DFT results

In<sub>2</sub>O<sub>3</sub> (C2/m), (1 0 0)-oriented surface, 11.6 Å thin film / DFT-PBEsol / calculated E<sub>g</sub> 0.73 eV; vs expt.: bulk In2O3 (bixbyite, Ia-3): band gap = 2.7 eV (indirect, from optical absorption, approximate)
half-Heusler NiZnSb, substitutional iron on the nickel site, 1 of 8 replaced / DFT-PBEsol / a-axis length 5.861 angstrom / average bond length at the dopant site (8 nearest neighbors) 2.542 angstrom / ΔV<sub>atom</sub>/V<sub>atom</sub> 0.282 %
OsSe<sub>2</sub> (Pnnm) / SevenNet-l3i5 (machine-learned potential) / formation enthalpy -0.15 eV per atom; vs expt.: OsSe2 (Pa-3): formation enthalpy = -120.1 kJ/mol (298.15 K)
ordered Ge<sub>0.625</sub>Si<sub>0.375</sub> (P3m1) / DFT-PBEsol / calculated energy gap between occupied and unoccupied states 0.114 eV
Ir<sub>2</sub>Co<sub>3</sub> (Immm), (0 0 1)-oriented surface, 12.9 Å thin film / DFT (LDA) / work function 4.90 eV
CuAl<sub>3</sub> (P-3m1), substitutional germanium on the aluminum site (next to 9 Al and 3 Cu), 1 of 27 replaced / DFT-PBEsol / substitution energy 0.40 eV
In<sub>5</sub>P<sub>3</sub>AsSb (R3m), (11-20)-oriented surface, 8.7 Å thin film / DFT-PBE / electron affinity (EA) 4.03 eV
Ti<sub>2</sub>VMoN<sub>2</sub> (Imm2), (1 0 0)-oriented surface, 6.0 Å thin film / DFT-r2SCAN / density of electronic states g(E) within roughly 0.2 eV on either side of the Fermi level 0.940 states/eV per atom